Computed values

## Al7As10GeIn4Sb2 (Pm), close dopant pair
HSE06 results
theoretical gap between filled and empty levels: 0.000 eV

## Pt3S4Se4Sn (P-3m1), Cl_Se center (next to 3 Pt), doped with 25% chlorine
HSE06+D3(BJ) results
theoretical gap between filled and empty levels: 0.000 eV

## Sc6WSb2 (P31m), neutral Sb-on-Sc antisite (12-fold site), 27-atom cell
PBEsol results
theoretical gap between filled and empty levels: 0.000 eV

## Cs4Fe4I15Te (P1)
PBEsol results
remark: not the ground state
theoretical gap between filled and empty levels: 0.195 eV

## Ba2N2Ru (I4/mmm), V_N[0] center, 25-atom host supercell
HSE06 results
theoretical gap between filled and empty levels: 0.101 eV
net spin moment of the cell: 3 μB
largest spin moment on one atom: 0.985 μB

## rock-salt SnTe (Fm-3m), Tl_Sn center, 1/16 substitution
HSE06 results
theoretical gap between filled and empty levels: 0.000 eV

## GeS2 (P4_2/nmc), Pt_Ge center, 1/8 substitution
vdW-DF-cx results
theoretical gap between filled and empty levels: 0.000 eV

## As3GaIn5Sb3 (Pmm2), Si_In center (site 5 of 5), 1/10 substitution
r2SCAN results
theoretical gap between filled and empty levels: 0.000 eV

## ordered InP0.75As0.25 (P3m1), S_As center (site 1 of 2), 1/6 substitution
PBEsol results
theoretical gap between filled and empty levels: 0.000 eV

## MoSTe, Sb_Mo center (8-fold site) in a sheet, 1/12 substitution
PBEsol results
remark: doubtful: the moment doesn't fit the electron count, so bands are partly filled on this k-mesh
theoretical gap between filled and empty levels: 0.000 eV

## sinoite (N2OSi2), Pt_Si center, 1/16 substitution
GW (G₀W₀@PBEsol) results
theoretical gap between filled and empty levels: 2.286 eV

## ZrBrCl, Se substituting for Cl in a sheet, 25% Se
HISS results
theoretical gap between filled and empty levels: 0.798 eV
net spin moment of the cell: 1 μB
largest spin moment on one atom: 0.545 μB

## ordered Mo0.5W0.5STe (P-6m2)
HSE06 results
theoretical gap between filled and empty levels: 0.092 eV

## chalcopyrite GaAs0.5Sb0.5, Se_As center, 1/8 substitution
AM05 results
theoretical gap between filled and empty levels: 0.000 eV

## Ag2AsCuSe4 (I-4), P_As center, 1/5 substitution
HISS results
theoretical gap between filled and empty levels: 1.297 eV

## ordered Cd0.25Hg0.75Se0.5Te0.5 (R3m)
HSE06 results
theoretical gap between filled and empty levels: 0.000 eV